{"compound": "oxygen vacancy in amorphous In–Ga–Zn–O (In:Ga:Zn = 1:1:2)", "system": "162-atom sample no. 7", "method": "HSE06 + transition-state theory with r²SCAN prefactors", "remark": "a learned potential made the glass; not checked against measurements; corrected for the glass's own relaxation", "log10 of the pre-exponential factor of the diffusion coefficient in cm²/s, q = +2, from 100 to 400 °C": -1.3}
{"compound": "ferroelectric o-phase (Pca21) Hf0.5Zr0.5O2 (111) layer between two grounded Ru (0001) contacts", "system": "6 cation planes thick, ordered alloy, hcp Ru strained to fit the film, abrupt single-domain model, polarization counted from cubic fluorite, with Zr in place of all the outermost cations at its top interface, polarized toward the top interface", "method": "TASK on r²SCAN+rVV10 geometries", "remark": "not checked against measurements", "n-type Schottky barrier shift at the top interface with respect to the stoichiometric case [eV]": 0.07}
{"compound": "alpha-quartz GeO2", "space_group": "P3121", "system": "Al on Ge's site next to Si on Ge's site, charge 0, spin 1/2, about C1 symmetry, nucleus: O with 1 Al at 1.72 Å and 1 Ge at 1.72 Å, 2.68 Å from the atom with the most spin", "method": "r²SCAN on HSE06 geometries", "remark": "HSE06, which gave the structure, may spread the hole too far; in a test radical the isotropic part was over 25% off the all-electron value", "isotropic ¹⁷O hyperfine constant A_iso [MHz]": -22.4, "¹⁷O anisotropic hfi parameter (A∥ − a)/2 [MHz]": -27.7}
{"compound": "amorphous Ga-Zn mixed oxide with a molar Ga-to-Zn ratio of 2:1", "system": "O atom (bonded to 3 Ga; 3.66 Å from the defect) at interstitial H (charge -1; as a hydroxyl; nearest metals Ga at 2.3 Å, Zn at 2.5 Å, Ga at 2.7 Å, Zn at 2.8 Å and Ga at 2.9 Å)", "method": "r²SCAN", "remark": "not checked against measurements; a learned potential made the glass; metals trap two of the electrons; without the cell's charged background, about 0.2 eV higher per unit of positive charge; with the core hole its sign may differ", "ΔE_B(O 1s, initial state) with respect to the pristine-film O average [eV]": -0.71, "initial-state O 1s core-level binding energy shift relative to the same atom in the defect-free structure [eV]": -0.20}
{"compound": "exchange reaction Sc(CH3)2Cl(g) + Al(CH3)3(g) → Sc(CH3)3(g) + Al(CH3)2Cl(g)", "method": "PW6B95-D3(BJ)//ωB97X-D3(BJ)", "remark": "not checked against measurements", "reaction enthalpy ΔH_r (298 K) [kJ/mol]": 66.7}
{"compound": "AlN(0001)-2x2 (clean, with Al adatoms)", "system": "neutral As atom on N's site, 1.00 nm² cell", "method": "r²SCAN+rVV10", "remark": "includes a rearrangement of the surface; its k-points omit Γ, so the gap may be too wide", "E_HOMO − E_vac of the slab with As in the second atomic layer [eV]": -4.19, "E_LUMO of the slab with As in the second atomic layer, referenced to the vacuum level [eV]": -3.04, "highest occupied level of the slab (with As in the fourth atomic layer, relative to vacuum) [eV]": -4.40, "lowest unoccupied level of the slab (with As in the fourth atomic layer, relative to vacuum) [eV]": -3.05}
{"compound": "a 2-atom Mg cluster on bare GaAs(110)", "system": "lowest form found, unreacted with the surface", "method": "rev-vdW-DF2", "remark": "the same calculation in r2SCAN+rVV10 missed its lab check", "island binding energy per atom with respect to well-separated adatoms (> 0 if bound) [eV]": -0.16, "energy to remove one atom from the cluster as an isolated adatom [eV]": -0.32, "formation energy per atom with respect to bulk metal [eV]": 0.24, "binding energy per atom relative to free atoms (positive = bound) [eV]": 1.13}
{"compound": "HBr adsorbed on the bare (0001) facet of Re", "system": "coverage 0.95 per nm², reacted: split into Br (on Re) and H (on Re), 1 Br-H bond opened", "method": "RPBE", "remark": "the same calculation in r2SCAN+rVV10 missed its lab check; other products may be lower", "ΔE_ads, reactive, from the gas phase (exothermic < 0) [eV]": -2.07}
{"compound": "orthorhombic ZnMgO2", "space_group": "Pmc21, no. 26", "system": "Sn-on-Zn substitution, an ordered alloy", "method": "G0W0 from r²SCAN + r²SCAN relaxation energies", "remark": "the host's gap may be too narrow; not converged with the cell's size; not checked against measurements", "(+/0) thermodynamic transition level above the valence band edge [eV]": 3.78}
{"compound": "Ir(acetylacetonato)3 on (211)-oriented Ir with predeposited B at an areal density of 2.2 atoms/nm²", "system": "1.82 nm² cell, acac: acetylacetonate", "method": "rev-vdW-DF2", "total net Bader charge summed over the adsorbate atoms [e]": 0.10, "adsorption-induced work function change [eV]": -1.72, "largest harmonic frequency of the adsorbed species [1/cm]": 3111}
{"compound": "an extra Ir atom in phosphosilicate glass with one P to eight Si", "system": "charge +3, Fermi level at mid-gap, mean over cells' lowest sites", "method": "HSE06 on r²SCAN geometries", "remark": "not checked against measurements; the glass is a bond-switching model", "E_sol vs. isolated Ir atom [eV]": 3.00}
{"compound": "baddeleyite-type hafnium oxide", "system": "pair made of a C-on-O substitution and a W-on-Hf substitution, charge -2, spin 1, on the O site with 4 Hf at a mean 2.20 Å, about C1 symmetry, nucleus: Hf with 7 O at 2.02 to 2.31 Å, 3.29 Å from the atom with the most spin", "method": "DD-PBE0 on HSE06 geometries", "site spin magnetisation (Voronoi-cell integration) [electrons]": 0.002}